Computed values

Calculations on CaZr2SeO8 (space group Cmmm) with MACE-MPA-0 (machine-learned potential) yield a shear modulus (Hill average) of 71.14 GPa, a Young's modulus (Hill average) of 185.7 GPa, a Poisson's ratio (Hill average) of 0.305, a longitudinal speed of sound in a polycrystal of 7.351 km/s, a transverse speed of sound in a polycrystal of 3.893 km/s and an elastic Debye temperature of 555.8 K.